Computed values

Rh$_6$CuAl$_5$ in Cmmm, (010) facet, 18.8 Å thick
functional: DFT (PBEsol)
average DOS within approximately ±0.2 eV of the Fermi level: 0.387 states/eV per atom